{"compound": "WRu2IrO8", "space_group": "No. 44", "system": "at 10 GPa", "method": "revPBE", "density of states within about 0.4 eV of the Fermi energy [states/eV per atom]": 0.396}
{"compound": "ordered Cr2S1.5Se1.5", "space_group": "No. 146", "method": "PBEsol", "average volume per atom [Å³ per atom]": 17.0}
{"compound": "WS2", "system": "atomically thin sheet", "method": "MS2", "VBM depth below vacuum [eV]": 5.83}
{"compound": "ordered Si0.5Ge0.5", "space_group": "No. 8", "system": "-0.8% biaxial strain in the (001) plane", "method": "GFN1-xTB (tight binding)", "average volume per atom [Å³ per atom]": 22.9}
{"compound": "VW3", "space_group": "No. 65", "system": "+0.5% biaxial strain in the (001) plane", "method": "PBEsol", "density of states within about 0.2 eV of the Fermi energy [states/eV per atom]": 0.478, "strain energy Es [meV per atom]": 1.102, "mean in-plane stress σ∥ (positive = tensile) [GPa]": 2.287}
{"compound": "Na2PO8F", "space_group": "No. 143", "method": "SevenNet-0 (machine-learned potential)", "remark": "doubtful; without LO-TO splitting", "ω_max(Γ) [cm-1]": 1077}
{"compound": "PtGa4", "space_group": "Fmmm", "method": "PBE", "density of states within about 0.4 eV of the Fermi energy [states/eV per atom]": 0.414, "maximum zone-centre vibrational frequency of the computational cell [cm-1]": 250.3}
{"compound": "MgTa2O6", "space_group": "No. 113", "method": "SevenNet-0 (machine-learned potential)", "shear modulus (VRH average) [GPa]": 79.05, "VRH-averaged elastic modulus E [GPa]": 204.5, "ΔE relative to the P42/mnm configuration [meV per atom]": 25.01, "ν_VRH": 0.293, "polycrystalline P-wave velocity [km s⁻¹]": 6.018, "speed of sound (shear waves, polycrystal) [km s⁻¹]": 3.253}
{"compound": "L10 NiCu", "space_group": "P4/mmm", "method": "PBEsol", "mean Fermi speed [10⁵ m/s]": 2.929, "polarization-averaged intraband plasma energy [eV]": 5.841, "Drude ħω_p (ab-plane component) [eV]": 6.106, "intraband plasma energy for polarisation parallel to the c axis [eV]": 5.271, "orientation-averaged ρλ product [10⁻¹⁶ Ω m²]": 6.636, "basal-plane resistivity scaling figure of merit (ρ0λ) [10⁻¹⁶ Ω m²]": 5.887}
{"compound": "Ti2CO", "space_group": "No. 166", "system": "+2% biaxial strain in the (11-20) plane", "method": "PBEsol", "density of states within about 0.2 eV of the Fermi energy [states/eV per atom]": 0.422, "strain energy Es [meV per atom]": 11.17, "mean in-plane stress σ∥ (positive = tensile) [GPa]": 8.966}
{"compound": "Ti3Ag", "space_group": "Pm-3m", "system": "-1% biaxial strain in the (001) plane", "method": "EAM (force field)", "strain energy Es [meV per atom]": 0.717, "mean in-plane stress σ∥ (positive = tensile) [GPa]": -0.824}
{"compound": "TiSi", "space_group": "No. 65", "system": "+2% uniaxial strain along [010]", "method": "WC", "computed E_gap [eV]": 0.00, "measured": "unstrained TiSi (Pnma): band gap 0 eV (metallic, no gap)"}